Calculated properties

α-cristobalite SiO2(101) with 4.9 single silanols per nm², reaction O-H* + SiH(NMe2)3 → O-Si(NMe2)3* + H2 (first ligand exchange), 1.63 nm² cell | rev-vdW-DF2//r2SCAN+rVV10 (remark: r2SCAN+rVV10 missed its lab check on barriers) | activation energy with respect to the adsorbed reactant 1.74 eV | ΔETS with reactants at infinite separation as reference 0.85 eV | reverse reaction barrier relative to the adsorbed product state 2.67 eV | maximum uphill energy along the full pathway through desorption, from any state to any later one 1.74 eV
(2×1) Si(100) with Cl on every dimer atom, one each, etch step Cl(g) → Cl (on the site's own Si), with the surface's Ge-Si (the named bond) parted (the first reaction of Cl• near the Si-Ge back bond of (*Ge)(*Si)SiCl2; once the site has reacted with 1 Cl2; Ge in place of one of the site's Si neighbours), cell area 1.18 nm² | HSE06-D3(BJ)//r2SCAN+rVV10 (remark: this method missed its lab check on barriers; another bond may react more easily; includes the strain of a crowded layer; semilocal DFT tends to lower or remove radicals' barriers; the path was followed in a higher electronic state; the saddle may be that of another motion) | reaction barrier with respect to the adsorbed reactant 0.13 eV | transition-state energy relative to the final state, ETS − EFS 2.38 eV